DFT results

HSE run on rutile SnO2 (P42/mnm), +4.5% shear strain between [001] and [110] finished: computed smallest direct gap = 2.775 eV; vs lab value: unstrained SnO2 (tetragonal, P42/mnm): band gap 3.6 eV